Simulation summary

[LDA] BiGaO₃ (R3c), -0.75% biaxial strain in the (0001) plane: calculated minimum direct band gap = 3.228 eV
[PET-OMat-S (machine-learned potential)] Sc₂InAl₃N₆ (Cm), -3% biaxial strain in the (001) plane: elastic strain energy = 23.05 meV/atom, mean in-plane stress (negative in compression) = -10.68 GPa
[PBE] ordered Si₀.₅Sn₀.₅ (I4̄m2): ΔH_f = 0.42 eV atom⁻¹
[MACE-MPA-0 (machine-learned potential)] CrTaNb₂N₄ (R3̄m) (remark: without LO-TO splitting): highest optical phonon frequency at Γ = 501 cm^-1